Crystal & Symmetry & System & Method & Remark & Result & expt. \\
\hline
Ir$_{5}$Sn$_{2}$ & No. 123 & - & GGA-PBEsol & - & formation energy per atom 0.2 eV atom⁻¹ & - \\
NaSbSe$_{2}$ & No. 15 & on the lattice of NaSbS2 & r²SCAN & - & calculated E$_{gap}$ 0.0 eV & unstrained NaSbSe2 (Fm-3m): band gap 1.3 eV (298 K, approximate) \\
sodium monoxide (Na$_{2}$O) & No. 136 & - & LDA & - & formation energy per atom -1.5 eV atom⁻¹ & Na2O (Fm-3m): formation enthalpy -414.22 kJ/mol (298.15 K) \\
FeSe$_{4}$ & No. 12 & - & r²SCAN & - & ρ 6.061 g/cm³; average nearest-neighbor distance 2.354 Å; a-axis length 11.56 Å; lattice parameter b 3.640 Å; c lattice constant 4.948 Å; conventional-cell β 101.9 deg & - \\
Si4CSn2Ge & P1 & Cm order with 100% unlike pairs & r²SCAN & - & volume per atom 21 Å³ per atom & - \\
BaAgCuBi$_{2}$ & No. 129 & - & HSE06 & without LO-TO splitting & top zone-centre optical mode 152 cm^-1 & - \\
lead zinc tungstate (Pb$_{2}$ZnWO$_{6}$) & No. 87 & - & HSE06 & - & calculated min. direct gap 3.646 eV & - \\
AlAsSiS & No. 156 & +1% biaxial strain in the (0001) plane & LAK & - & hole eff. mass (directional harmonic avg.) 0.552 m_0; median of the optical transition energies 5.476 eV & - \\
Sc4SnSb2Se & I-42m & - & SCAN & doubtful & hole eff. mass (directional harmonic avg.) 1.150 m_0 & - \\
C6H6O7 & P212121 & at 0.5 GPa & LDA & - & calculated E$_{gap}$ 4.3 eV & - \\
Ta2BSe2 & R-3m & - & r2SCAN+D3(BJ) & - & formation energy per atom -0.9 eV atom⁻¹ & - \\
TiPt$_{4}$Cu & No. 216 & on the lattice of TiCo4Cu & MACE-MPA-0 (machine-learned potential) & - & polycrystalline longitudinal elastic wave velocity v$_{l}$ 7.254 km s⁻¹; transverse sound velocity v$_{t}$ of the polycrystalline aggregate 3.119 km s⁻¹; elastic Debye temperature θ$_{D}$ 457.1 K & - \\